Computed values

r2SCAN+rVV10 run on S5Sn4 in I4/m finished: Drude plasma frequency = 3.45 eV, rms Fermi velocity ⟨v_F²⟩^(1/2) = 5.43 ×10⁵ m/s, ρλ = 23.5 ×10⁻¹⁶ Ω m², smallest intraband plasma frequency = 3.16 eV, ω_p,max = 3.97 eV, figure of merit ρλ along the optimal transport axis = 18.4 ×10⁻¹⁶ Ω m²
r2SCAN run on AgAlAu in I4mm finished: Drude plasma frequency = 7.49 eV, rms Fermi velocity ⟨v_F²⟩^(1/2) = 12.2 ×10⁵ m/s, ρλ = 11.0 ×10⁻¹⁶ Ω m², smallest intraband plasma frequency = 6.09 eV, ω_p,max = 8.11 eV, figure of merit ρλ along the optimal transport axis = 9.58 ×10⁻¹⁶ Ω m²
r2SCAN run on Ag4Ga3GeSr2 in P-4m2 finished: Drude plasma frequency = 4.83 eV, rms Fermi velocity ⟨v_F²⟩^(1/2) = 6.99 ×10⁵ m/s, ρλ = 15.5 ×10⁻¹⁶ Ω m², smallest intraband plasma frequency = 2.53 eV, ω_p,max = 5.64 eV, figure of merit ρλ along the optimal transport axis = 11.4 ×10⁻¹⁶ Ω m²
r2SCAN run on Fe2Ni9W in P4/mmm finished: Drude plasma frequency = 2.33 eV, rms Fermi velocity ⟨v_F²⟩^(1/2) = 2.10 ×10⁵ m/s, ρλ = 25.6 ×10⁻¹⁶ Ω m², smallest intraband plasma frequency = 0.91 eV, ω_p,max = 2.79 eV, figure of merit ρλ along the optimal transport axis = 18.1 ×10⁻¹⁶ Ω m²